Simulation summary

Calculations on tantalum on the hafnium site (15-fold site) in Hf$_2$Ni$_{12}$P$_7$ [P$\bar{6}$] (1 in 4) with AM05 yield a density of states within about 0.4 eV of the Fermi energy of 0.474 states/eV per atom. Calculations on a neutral missing oxygen atom in FeIO$_6$Sr [P312] (27-atom cell) with r²SCAN (remark: not the ground state; doubtful: two programs disagree under PBEsol) yield a calculated largest eigenvalue gap in the neighborhood of the Fermi level of 1.118 eV. With MACE-MPA-0 (machine-learned potential), we obtain for Pd$_3$TiV$_5$ [Fmm2] (remark: doubtful: it relaxed to a cell whose proportions differ from the given one's by over 8%) a mean atomic volume of 14.5 Å³ per atom. Calculations on Y2CI2 [P-3m1] with HSE12s+SOC yield a CBM effective mass of 0.46 m₀.